Computed values

Calculations on an O atom (bonded to 1 Ga and 3 Zn; 3.92 Å from the defect) at interstitial H (charge -1; as H on metal; nearest metals Zn at 1.7 Å, Zn at 1.8 Å, Ga at 3.0 Å, Ga at 3.0 Å and Zn at 3.2 Å) in amorphous-phase InGaZnO4 with LAK on r²SCAN geometries (remark: such values missed their lab check; a learned potential made the glass; usually not the lowest form at this charge) yield a C_Q(¹⁷O) of 2.90 MHz.